| compound | space group | case | theory | remark | result |
|---|---|---|---|---|---|
| LiMnF4(001) surface | #14 | film 13.1 angstroms in thickness | HSE06 hybrid DFT | - | computed energy gap 4.10 eV |
| Ga2TeSe | #62 | two-dimensional structure, 2 monolayers | rVV10 | - | cleavage energy Ecl 0.30 J/m^2 |
| Mg2HfPt3 | P-3m1 | (10-10) surface, 3.9 Å film | rev-vdW-DF2 | doubtful: it includes the strain energy of another functional's geometry | γ_surf 1.71 J/m^2 |
| Na2LiTlCl6 | #146 | neutral Na monovacancy (V_Na) (site 1 of 2), 40-atom host supercell | HSE06 hybrid DFT | doubtful: the cell's symmetry or starting geometry may have kept it from a lower structure | computed E_gap (HOMO-LUMO) 0.000 eV; highest spin magnetic moment among all atomic sites 0.190 Bohr magnetons |
| MgPdAuZn | #216 | - | r2SCAN meta-GGA | - | enthalpy of formation -0.54 eV atom⁻¹ |
| RbHS | R3m | K-for-Rb substitution, 1 in 12 | r²SCAN+D3(BJ)+SOC | doubtful: it includes the strain energy of another functional's geometry | substitutional energy 0.02 eV |
| ZnGa4As4S(11-20) surface | #160 | film 7.9 angstroms in thickness | HSE06 hybrid DFT | - | computed energy gap 1.85 eV |
| triclinic CuWO4 | P-1 | (110) surface, 3.4 Å film | r2SCAN meta-GGA | not the ground state | total magnetic moment per atom 0.17 Bohr magnetons per atom |